With DFT (LDA), we obtain for Nb2ZrSe4Te2 (P-3m1) a calculated VBM–CBM gap of 0.00 eV.

Calculations on Al6Ni2Co3Rh (I4/mmm, tetragonal) with HISS yield a calculated VBM–CBM gap of 0.00 eV.

Calculations on PtRuLaSi2 (P4/nmm, tetragonal) with DFT-r2SCAN yield a calculated VBM–CBM gap of 0.00 eV.

With revTPSS, we obtain for PdTiGe (Pnma, orthorhombic) a calculated VBM–CBM gap of 0.00 eV.

With r²SCAN-L, we obtain for Nb4CoPt3Al4 (Pm) a calculated VBM–CBM gap of 0.00 eV.

With DFT (LDA), we obtain for IrCuCl6 (C2/m, monoclinic) a calculated VBM–CBM gap of 0.00 eV.

With DFT-HSE06, we obtain for Fe6BP2 (P-62m) (spins ferromagnetic) a calculated VBM–CBM gap of 0.00 eV.

With PBEsol+DMFT, we obtain for MnRb2Br4 (Fmmm, orthorhombic) (+2% uniaxial deformation along [001]) a calculated VBM–CBM gap of 3.65 eV.

With DFT-HSE06, we obtain for Cd2Hg3ZnS6 (Cm) (at 2 GPa) a calculated VBM–CBM gap of 1.33 eV.

Calculations on In2Ba3P4 (C2/c, monoclinic) with DFT-HSE06 yield a calculated VBM–CBM gap of 1.84 eV.

Calculations on okayamalite (Ca2B2SiO7) (+2% uniaxial deformation along [100]) with GLLB-SC yield a calculated VBM–CBM gap of 9.72 eV.

With rMS-RPBEl, we obtain for Pb3Ag7 (C2/m, monoclinic) a calculated VBM–CBM gap of 0.00 eV.